When the (110) surface of Fe3Co2Pd (P4/mmm) (5.8 Å film) is calculated with HSE06, the calculated band gap is 0.00 eV.
When a $\mathrm{Bi_{Te}}$ center (next to 3 As) in As2 Sn2 Te5 (P$\bar{3}$m1) (site fraction 1/20) is calculated with HSE06, the calculated energy of the lowest unoccupied state relative to the highest occupied state is 0.000 eV.
We ran MACE-MPA-0 (machine-learned potential) on Co1 Ti3 Zn2 (P4/mmm) and found that its B$_{0}$ is 124 GPa.
When the (11$\bar{2}$0) face of C2 Ga2 Ta1 Ti3 (P3m1) (7.6-Å-thick slab) is calculated with MS-B86bl, the electronic DOS in a window of about ±0.2 eV centered on the Fermi energy is 0.593 states/eV per atom.